First-principles data

Task: estimate the r2SCAN+rVV10 result for PbO (P6_3mc).
Answer: formation enthalpy -1.06 eV/atom
Experimentally, PbO (red, P4/nmm) has a formation enthalpy of -218.99 kJ/mol (298 K).